Computed values

optPBE-vdW gives ordered CoPSe0.5S0.5 (No. 4) a ΔH_mix relative to CoPS (P213) and CoPSe (P213) of 14.72 meV/atom.